Calculations on the gas-phase reaction between VOCl3 and HCl yielding the addition product V(OH)Cl4 with ωB97X-D3(BJ) yield a Hirshfeld partial charge on the V atom of the first reactant of 0.45 e, a length of the reacting H–Cl bond in the second reactant of 1.28 Å and a Mayer bond index for the H-Cl bond that reacts in the second reactant of 0.99.
Calculations on the gas-phase reaction between VOCl3 and NH3 yielding the addition product V(NH2)(OH)Cl3 with ωB97X-D3(BJ) yield a Hirshfeld partial charge on the V atom of the first reactant of 0.45 e, a length of the reacting H–N bond in the second reactant of 1.01 Å and a Mayer bond index for the H-N bond that reacts in the second reactant of 1.00.